Simulation summary

According to PBEsol on rescaled r2SCAN geometries, the Ru-Ru pair (Ru on Cu's site) in Cu (Fm-3m) (108-site supercell) (remark: not checked against measurements; the interaction reaches far, so further shells and periodic images may matter; only an order of magnitude, with no vibrational entropy) has a base-10 logarithm of the mass-action constant for pair formation at 100 °C (dilute solution, concentrations per host atom) of 5.1 and a base-10 logarithm of the mass-action constant for pair formation at 400 °C (dilute solution, concentrations per host atom) of 3.2. According to PBEsol on rescaled r2SCAN geometries, a pair of Cu atoms, each substituting for Al, in Al (Fm-3m, cubic) (108-site supercell) (remark: not checked against measurements; takes r2SCAN's k-mesh correction, which is too large for this functional; may not be converged with the k-mesh; only an order of magnitude, with no vibrational entropy) has a base-10 logarithm of the mass-action constant for pair formation at 100 °C (dilute solution, concentrations per host atom) of 1.9 and a base-10 logarithm of the mass-action constant for pair formation at 400 °C (dilute solution, concentrations per host atom) of 1.6.